Compound, Symmetry, Case, Method, Remark, Energy cost of the most favourable interchange of two atoms of different species [eV]
CaRh₂Si₂, "I4/mmm, #139", elements: metals, r²SCAN, -, 3.60
Os₃As₂S₄, "P2₁/c, #14", elements: metals, r²SCAN, -, 5.88
FeCo₂B, "Pnma, #62", -, r²SCAN, -, 0.19
Co₅AlTe₂, "I4/mmm, #139", elements: metals, r²SCAN, -, 0.00
RuTeSe, "Pbca, #61", -, r²SCAN, -, 5.12
sulvanite Cu₃NbTe₄, -, elements: metals, r²SCAN, another defect is cheaper, 2.89
ZrFeP, "Pnma, #62", -, r²SCAN, -, 3.13
Cu₂AlBS₄, "I-4, #82", -, HSE, -, 0.49
LiNiVO4, P4122, elements: metals, r²SCAN+U, -, 0.10
Sc₂NiSi₆, "Cmmm, #65", elements: metals, r²SCAN, -, 2.46
Sc₂Co₂₁B₆, "Fm-3m, #225", elements: metals, r²SCAN, -, 0.14
Ta₂WO₈, "Pma2, #28", elements: metals, r²SCAN, -, 0.00
BaMg₅Ge₃, "Pnma, #62", -, r²SCAN, -, 2.24
Zr₃Si, "P4₂/n, #86", elements: metals, r²SCAN, -, 2.98
Pt3Si, C2/m, -, r²SCAN, -, 1.89
GaRe₃N₆, "P6₃22, #182", elements: metals, r²SCAN, -, 4.32
KAgIn2O4, P-3m1, elements: metals, r²SCAN, -, 1.22
InRe₃N₆, "P6₃/mcm, #193", elements: metals, r²SCAN, -, 8.75
ScSi, Pnma, -, r²SCAN, -, 4.69
Zn2AuScO4, P-3m1, elements: metals, r²SCAN, -, 1.10
TaIrSi, "Pnma, #62", elements: metals, r²SCAN, -, 2.88
Heusler Rh₂MnSn, -, elements: metals, r²SCAN, -, 1.26